Mg3O2(TeO3) (space group P63mc) | r²SCAN+rVV10 | theoretical Eg^dir: 3.37 eV
AgCu2SbS4 (space group I-42m) | HSE06 | theoretical Eg^dir: 0.72 eV
SrMnO2 (space group P63mc) | HSE06 | theoretical Eg^dir: 3.04 eV
dimanganese silicate (space group Fddd) | HSE06 | theoretical Eg^dir: 3.71 eV
In2SiSe5 (space group P21/c) | r²SCAN+rVV10 | theoretical Eg^dir: 1.49 eV
Lu2BeO4 (space group I-42d) | HSE06 | theoretical Eg^dir: 5.69 eV
copper monoxide (space group P42/mmc) | HSE06 | theoretical Eg^dir: 3.09 eV
RbSmGaH7 (space group P21) | r2SCAN (remark: 4f levels left out) | theoretical Eg^dir: 2.31 eV